r²SCAN-D4//ωB97X-D3(BJ) run on the gas-phase ion-pair formation e⁻ + CH2=CHCN → CHCHCN⁺ (rearranged) + H⁻ + e⁻, parent molecule: acrylonitrile (remark: not checked against measurements) finished: thermodynamic threshold energy at 0 K = 12.83 eV
PBE0-D3(BJ)//ωB97X-D3(BJ) run on gas-phase dissociative ionization e⁻ + InMe(PH3) → In(PH3)⁺ + CH3 + 2 e⁻ (remark: not checked against measurements) finished: thermodynamic threshold energy at 0 K = 7.37 eV
ωB97M-V//ωB97X-D3(BJ) run on gas-phase dissociative ionization e⁻ + FeCp(OH) → FeCp⁺ + OH + 2 e⁻ (remark: not checked against measurements) finished: thermodynamic threshold energy at 0 K = 11.12 eV
ωB97M-V//ωB97X-D3(BJ) run on reaction RuBr(CO)4(g) + e⁻ → RuBr(CO)3⁺(g) + CO(g) + 2e⁻ (remark: not checked against measurements) finished: thermodynamic threshold energy at 0 K = 8.94 eV
PBE0-D3(BJ)//ωB97X-D3(BJ) run on dissociative (e,2e) reaction of gas-phase HfCl2Br leading to neutral HfClBr and the Cl⁺ ion (remark: not checked against measurements) finished: thermodynamic threshold energy at 0 K = 18.21 eV
B2GP-PLYP-D3(BJ)//ωB97X-D3(BJ) run on the gas-phase dissociative ionization e⁻ + ZnEt(OEt) → Zn(OEt)⁺ + C2H5 + 2 e⁻ (remark: not checked against measurements) finished: thermodynamic threshold energy at 0 K = 11.06 eV
B2GP-PLYP-D3(BJ)//ωB97X-D3(BJ) run on gas-phase dissociative ionization e⁻ + Hdmamp → CH3C(CH2)(CH3)OH + NMe2⁺ + 2 e⁻, parent molecule: 1-dimethylamino-2-methyl-2-propanol (remark: this method's mean absolute error is over its lab check's limit; a ground state's spin is unsure; the ion is taken intact, though it has a lower isomer) finished: thermodynamic threshold energy at 0 K = 12.10 eV
CCSD(T)//ωB97X-D3(BJ) run on dissociative (e,2e) reaction of gas-phase As(O)H leading to neutral AsH and the O⁺ ion (remark: not checked against measurements) finished: thermodynamic threshold energy at 0 K = 18.15 eV